Crystal, Case, Theory, Remark, 0 K thermochemical threshold energy [eV]
"gas-phase electron–WO2Cl collision process yielding the WO2⁺ fragment ion, a neutral Cl atom and 2 free electrons", -, PBE0-D3(BJ)//ωB97X-D3(BJ), not checked against measurements, 13.61
gas-phase electron-impact dissociative ionization IrBr(CO)2 + e⁻ → Br⁺ + Ir(CO)2 + 2e⁻, -, r2SCAN-D4//ωB97X-D3(BJ), "not checked against measurements; includes a large, rough spin-orbit shift", 15.48
the gas-phase ion-pair formation e⁻ + WCp2H → WCpH⁺ + Cp⁻ + e⁻, -, r2SCAN-D4//ωB97X-D3(BJ), not checked against measurements, 9.83
the gas-phase dissociative ionization e⁻ + SiHBrI2 → SiBrI2 + H⁺ + 2 e⁻, -, ωB97M-V//ωB97X-D3(BJ), not checked against measurements, 17.07
the gas-phase dissociative ionization e⁻ + HfS → Hf⁺ + S + 2 e⁻, -, r2SCAN-D4//ωB97X-D3(BJ), "not checked against measurements; includes a large, rough spin-orbit shift; an atom's spin-orbit lowering may be too small", 12.40
the gas-phase dissociative electron attachment e⁻ + IrI(CO)3 → Ir(CO)3⁻ + I, -, CCSD(T)//ωB97X-D3(BJ), not checked against measurements, 0.41
dissociative electron attachment to gas-phase TiBr3 yielding Br⁻ and TiBr2, -, CCSD(T)//ωB97X-D3(BJ), not checked against measurements, 0.56
gas-phase dissociative ionization e⁻ + HfCp(OH)2 → HfCp(OH)⁺ + OH + 2 e⁻, -, r2SCAN-D4//ωB97X-D3(BJ), not checked against measurements, 11.54
gas-phase dissociative ionization e⁻ + ZrCpBr → ZrCp⁺ + Br + 2 e⁻, -, B2GP-PLYP-D3(BJ)//ωB97X-D3(BJ), not checked against measurements, 10.47
"gas-phase electron–Hf(O)H collision process yielding the HfH⁺ fragment ion, a neutral O atom and 2 free electrons", -, PBE0-D3(BJ)//ωB97X-D3(BJ), not checked against measurements, 14.57
gas-phase dissociative ionization e⁻ + ZrMeF3 → ZrMeF2 + F⁺ + 2 e⁻, -, ωB97M-V//ωB97X-D3(BJ), not checked against measurements, 24.29
ion-pair production in the gas phase (e + SnCl4(OH2) → H2O⁺ + SnCl4⁻ + e), -, B2GP-PLYP-D3(BJ)//ωB97X-D3(BJ), not checked against measurements, 10.27
dissociative electron attachment to gas-phase SO2Cl yielding Cl⁻ and SO2, -, PBE0-D3(BJ)//ωB97X-D3(BJ), not checked against measurements, -2.77
gas-phase ion-pair formation e⁻ + Hguan → (CH3)2NC(NH)NCH(CH3)2⁻ + iPr⁺ + e⁻, "parent molecule: N,N'-diisopropyl-N'',N''-dimethylguanidine", PBE0-D3(BJ)//ωB97X-D3(BJ), not checked against measurements, 8.56
GaBr⁻ + Cl dissociation channel of electron attachment to an isolated GaClBr molecule, -, PBE0-D3(BJ)//ωB97X-D3(BJ), not checked against measurements, 1.78
gas-phase DEA pathway from Bi(NH2)3 to the fragment anion NH2⁻ and its neutral counterpart Bi(NH2)2, -, r2SCAN-D4//ωB97X-D3(BJ), not checked against measurements, 1.82
the gas-phase ion-pair formation e⁻ + AlMe2(O2CH) → AlMe2⁺ + O2CH⁻ + e⁻, -, PBE0-D3(BJ)//ωB97X-D3(BJ), not checked against measurements, 8.61
gas-phase DEA pathway from ZnH(OH) to the fragment anion OH⁻ and its neutral counterpart ZnH, -, PBE0-D3(BJ)//ωB97X-D3(BJ), not checked against measurements, 2.60
CHF2⁺ + CN⁻ channel in the electron-impact ion-pair dissociation of gas-phase CHF2CN, parent molecule: difluoroacetonitrile, CCSD(T)//ωB97X-D3(BJ), not checked against measurements, 9.60
"gas-phase ion-pair formation e⁻ + 1,2,4,5-C6H2F4 → C6HF4⁺ (SMILES Fc1[c]c(F)c(F)cc1F) + H⁻ + e⁻", "parent molecule: 1,2,4,5-tetrafluorobenzene", PBE0-D3(BJ)//ωB97X-D3(BJ), not checked against measurements; a ground state's spin is unsure, 13.57
gas-phase dissociative electron attachment e⁻ + SiH2(OtBu) → SiH2⁻ + OtBu, -, B2GP-PLYP-D3(BJ)//ωB97X-D3(BJ), not checked against measurements, 2.86
gas-phase electron-impact dissociative ionization AlCl3(OH2) + e⁻ → Cl⁺ + AlCl2(OH2) + 2e⁻, -, CCSD(T)//ωB97X-D3(BJ), not checked against measurements, 18.16
"gas-phase electron–SnCl2 collision process yielding the SnCl⁺ fragment ion, a neutral Cl atom and 2 free electrons", -, r2SCAN-D4//ωB97X-D3(BJ), not checked against measurements, 11.21
OsH2⁻ + H dissociation channel of electron attachment to an isolated OsH3 molecule, -, CCSD(T)//ωB97X-D3(BJ), not checked against measurements, 1.56
gas-phase dissociative ionization e⁻ + BMe2(OEt) → BMe2 + OEt⁺ (rearranged) + 2 e⁻, -, ωB97M-V//ωB97X-D3(BJ), not checked against measurements, 12.11
electron-impact production of Br⁺ from gaseous RhBr with neutral Rh and 2 free electrons in the final state, -, CCSD(T)//ωB97X-D3(BJ), "not checked against measurements; includes a large, rough spin-orbit shift; a ground state's spin is unsure; an atom's spin-orbit lowering may be too small", 14.70
gas-phase electron-impact dissociative ionization GaFCl2 + e⁻ → Cl⁺ + GaFCl + 2e⁻, -, PBE0-D3(BJ)//ωB97X-D3(BJ), not checked against measurements, 17.02
gas-phase dissociative ionization e⁻ + Zn(allyl)Me → ZnMe⁺ + allyl + 2 e⁻, -, PBE0-D3(BJ)//ωB97X-D3(BJ), not checked against measurements, 9.62
"gas-phase electron–NbH4 collision process yielding the NbH3⁺ fragment ion, a neutral H atom and 2 free electrons", -, CCSD(T)//ωB97X-D3(BJ), not checked against measurements, 10.78
gas-phase DEA pathway from Hf(NCO)2 to the fragment anion NCO⁻ and its neutral counterpart Hf(NCO), -, CCSD(T)//ωB97X-D3(BJ), not checked against measurements, 1.82
gas-phase dissociative electron attachment e⁻ + Zr(NMe2) → Zr + NMe2⁻, -, PBE0-D3(BJ)//ωB97X-D3(BJ), not checked against measurements; a ground state's spin is unsure; an atom's spin-orbit lowering may be too small, 3.11
gas-phase DEA pathway from Si(CF3)F to the fragment anion CF3⁻ and its neutral counterpart SiF, -, ωB97M-V//ωB97X-D3(BJ), not checked against measurements, 1.29